Simulation summary

| Compound | Symmetry | Functional | Remark | Highest-frequency Γ mode without LO–TO splitting [cm^-1] |
|---|---|---|---|---|
| hexagonal ReAsF | P-6m2, No. 187 | PBE+D3(BJ) | without LO-TO splitting | 349 |